Computed values

Formula, System, Functional, Remark, "E_th (thermochemical, 0 K) [eV]"
gas-phase ion-pair formation e⁻ + Ru(EtCp)Me → Ru(EtCp)⁺ + CH3⁻ + e⁻, -, B2GP-PLYP-D3(BJ)//ωB97X-D3(BJ), not checked against measurements, 8.45
dipolar dissociation (DD) channel e⁻ + CuCl(NH3) → Cl⁻ + [Cu(NH3)]⁺ + e⁻ (gas phase), -, PBE0-D3(BJ)//ωB97X-D3(BJ), not checked against measurements, 7.22
the gas-phase dissociative ionization e⁻ + RuBr(CO)3 → Ru(CO)3 + Br⁺ + 2 e⁻, -, r2SCAN-D4//ωB97X-D3(BJ), not checked against measurements, 14.84
gas-phase ion-pair formation e⁻ + nPrCOOH → CH3CH2CHC(O)OH⁺ (rearranged) + H⁻ + e⁻, parent molecule: butyric acid, CCSD(T)//ωB97X-D3(BJ), not checked against measurements, 9.98
reaction SnCl2I(g) + e⁻ → SnClI(g) + Cl⁻(g), -, B2GP-PLYP-D3(BJ)//ωB97X-D3(BJ), not checked against measurements, -1.61
the gas-phase dissociative electron attachment e⁻ + RuH2F2 → RuHF2⁻ + H, -, B2GP-PLYP-D3(BJ)//ωB97X-D3(BJ), not checked against measurements, 0.40
the gas-phase dissociative ionization e⁻ + AlMe(NCO) → AlMe⁺ + NCO + 2 e⁻, -, CCSD(T)//ωB97X-D3(BJ), not checked against measurements, 11.58
gas-phase dissociative electron attachment e⁻ + InMe2(SMe) → InMe2⁻ + SMe, -, ωB97M-V//ωB97X-D3(BJ), not checked against measurements, 1.91
reaction AlHFCl(g) + e⁻ → AlHF(g) + Cl⁻(g), -, r2SCAN-D4//ωB97X-D3(BJ), not checked against measurements, 1.44
the gas-phase dissociative electron attachment e⁻ + (CH2SiH3)2 → SiH3CH2CH2 + SiH3⁻, "parent molecule: 1,4-disilabutane", r2SCAN-D4//ωB97X-D3(BJ), not checked against measurements, 1.89
dipolar dissociation (DD) channel e⁻ + InH(NH3) → H⁻ + [In(NH3)]⁺ + e⁻ (gas phase), -, B2GP-PLYP-D3(BJ)//ωB97X-D3(BJ), not checked against measurements, 6.83
gas-phase ion-pair formation e⁻ + InH2(NMe2) → InH2⁺ + NMe2⁻ + e⁻, -, r2SCAN-D4//ωB97X-D3(BJ), not checked against measurements, 8.86